formula	system	functional	remark	reaction energy with each species adsorbed separately [eV]
Al(CH$_3$CH(CH$_2$)CH$_3$)3 + TiBr$_4$ → Al(CH$_3$CH(CH$_2$)CH$_3$)3Br + TiBr$_3$ (all species adsorbed, γ-TiAl(110), Al termination)	-	r2SCAN+rVV10//rev-vdW-DF2	this method puts whole depositions too far uphill; the energy of spin polarization is rev-vdW-DF2's; the slab's lower magnetic state isn't used	0.34
ALD surface step NH$_3$* + O* → NH$_2$* + OH* on Mo(110) with 10.7 nm⁻² of preadsorbed O	simulation cell of 1.12 nm² in the surface plane	optB88-vdW//rev-vdW-DF2	not checked against measurements; the layer has a lower arrangement that the search missed	0.25